formula  space group  method  remark  highest phonon wavenumber at q = 0 (without LO–TO splitting) [cm-1]
monoclinic YInGeS4  P2_1  r2SCAN+rVV10  without LO-TO splitting  414